First-principles data

We ran r2SCAN-D4/SMD//B3LYP-D4 on OH⁻-induced Si–Si cleavage of Si(SiH₃)(OH)₂-SiH₃ in water (cluster model for Si) (2 further explicit waters, etchant at 1 mol/L, associative path) (remark: this method missed its lab check; the change with temperature is unreliable) and found that its log₁₀(k_TST/s⁻¹) per bond (80 °C, [etchant] = 1 M) is 5.4.

When N diffusion along the coincidence interface of Rh(111) with N-terminated WC-type TaN(0001) (matched at 16:13 surface cells, rotated by 13.9°, TaN strained by 1.5% and 1.5%) is calculated with PBEsol (remark: the same calculation in r2SCAN missed its lab check; an idealized interface), the activation energy for migration of interstitial N along [1̄01] is 1.12 eV and the activation energy for migration of interstitial N along [12̄1] is 1.12 eV.

We ran r2SCAN on a Ti_Hf center in ordered Hf₀.₅Zr₀.₅O₂ in Pc (net spin 1 μB at charge +1 and 0 μB at charge 0) (remark: the same atoms are lower as another defect; one charge would lose its carrier to a band; from an extrapolated curve; such values missed their lab check) and found that its energy released on relaxing charge state +1 from the equilibrium geometry of charge state 0 to its own is 0.92 eV and its Huang–Rhys factor S for relaxation in charge state +1 from the geometry of charge state 0 is 27.

When H interstitial in amorphous In-Hf-O (In:Hf = 5:1) (mean over samples, Fermi level at the conduction band minimum, against ½H2) is calculated with HSE06 (relaxed in HSE06) (remark: a learned potential made the glass; not checked against measurements), the E_form (q = +1, most stable site) is -1.06 eV and the formation energy at the energetically preferred site for net charge -1, taking only the hydride form for the -1 state is 0.81 eV.

We ran HSE06 on C on O's site in MgO in Fm-3m (net spin 3 μB at charge +1 and 2 μB at charge 0) (remark: from an extrapolated curve; such barriers missed their lab check, and real ones can be far lower) and found that its ΔEb for electron capture, q = +1 (classical, from potential energy curves along the configuration coordinate) is 1.72 eV.

We ran r2SCAN+rVV10//rev-vdW-DF2 on the reaction CH3CNCH2* → CH3CNCH* + H* on Co/Si-terminated CoSi2(110) (remark: not checked against measurements) and found that its reaction energy with each species adsorbed separately is 0.16 eV.

When (001)-oriented polar orthorhombic Hf₀.₅Zr₀.₅O₂ (space group Pca2_1) between short-circuited (110)-oriented tungsten electrodes (8 cation planes thick, ordered alloy, bcc W strained to fit the film, abrupt single-domain model, polarization counted from cubic fluorite, with Pt in place of the metal of the electrode's first plane at its top interface, polarized away from the top interface, planes counted from the interface that the polarization points away from) is calculated with r2SCAN+rVV10 (remark: not checked against measurements; an electrode reconstructed), the mean cation Bader charge q_Bader in cation plane 1 is 2.61 e, the mean cation Bader charge q_Bader in cation plane 2 is 2.67 e, the mean cation Bader charge q_Bader in cation plane 3 is 2.67 e, the mean cation Bader charge q_Bader in cation plane 4 is 2.67 e, the mean cation Bader charge q_Bader in cation plane 5 is 2.67 e and the mean cation Bader charge q_Bader in cation plane 6 is 2.67 e.

We ran r2SCAN on a Ga atom (with a share of the trapped electrons; neighbours O at 1.87, 1.88 and 1.90 Å; nearest metal Ga at 2.46 Å; 1.63 Å from the defect) at an O vacancy (charge 0; the missing O was bonded to 3 Ga; nearest metals Ga at 1.5 Å, Ga at 1.6 Å, Ga at 2.1 Å, Ga at 3.6 Å and Ga at 3.7 Å) in non-crystalline Ga-Zn oxide of metal composition Ga:Zn = 5:1 (remark: not checked against measurements; a learned potential made the glass; with the core hole its sign may differ) and found that its Ga 1s binding energy shift in the initial-state approximation, relative to the Ga mean in the pristine film is 0.09 eV and its initial-state ΔBE(Ga 1s) vs. the same atom without the defect is 0.07 eV.